Q: What does PBEsol+D3 give for a V$_{\mathrm{Sr}}^{0}$ center in BaSrPBr (R3m, No. 160) (pure-element reservoirs, 28-atom supercell) (remark: doubtful: it includes the strain energy of another functional's geometry)?
A: The defect formation energy is 5.3 eV.

Q: What does hybrid DFT (HSE06) give for a Vac$_{\mathrm{O}}^{0}$ center (next to 1 Mo and 1 V) in VNbMo$_2$O$_{10}$ (P4mm, No. 99) (pure-element reservoirs, 28-atom supercell) (remark: doubtful: it includes the strain energy of another functional's geometry)?
A: The defect formation energy is 2.3 eV.

Q: What does r2SCAN+SOC give for a V$_{\mathrm{Y}}^{0}$ center in MgYAg$_6$ (C2/m, No. 12) (pure-element reservoirs, 32-atom supercell) (remark: doubtful: it includes the strain energy of another functional's geometry)?
A: The defect formation energy is 2.2 eV.

Q: What does DFT (PBEsol) give for a V$_{\mathrm{S}}^{0}$ center (next to 1 Ga and 3 In) in In$_5$GaS$_8$ (I$\bar{4}$, No. 82) (pure-element reservoirs, 28-atom supercell)?
A: The defect formation energy is 1.6 eV.

Task: estimate the MS-B86bl result for a V$_{\mathrm{Zn}}^{0}$ center (next to 4 Pd and 4 Zn) in TiPdZn$_2$ (F$\bar{4}$3m, No. 216) (pure-element reservoirs, 32-atom supercell) (remark: doubtful: it includes the strain energy of another functional's geometry).
Answer: defect formation energy 2.2 eV

Task: estimate the DFT (PBEsol) result for a V$_{\mathrm{Al}}^{0}$ center (next to 11 Al and 1 In) in InAl$_8$ (I4/mmm, No. 139) (Al-rich limit, 27-atom supercell) (remark: doubtful).
Answer: defect formation energy 0.5 eV

Q: What does DFT (PBEsol) give for a V$_{\mathrm{Mn}}^{0}$ center in HgMnF$_6$ (R$\bar{3}$, No. 148) (pure-element reservoirs, 32-atom supercell) (remark: doubtful)?
A: The defect formation energy is 12.6 eV.

Task: estimate the hybrid DFT (HSE06) result for a V$_{\mathrm{Zn}}^{0}$ center in Sr$_2$ZnGa$_2$ (C2/m, No. 12) (pure-element reservoirs, 30-atom supercell) (remark: doubtful: it includes the strain energy of another functional's geometry).
Answer: defect formation energy 1.0 eV